DFT results

Calculations on monoclinic B2BiInO6 (C2, monoclinic) (element: B) with DFT-r2SCAN yield an average B 1s screening shift of 2.79 eV.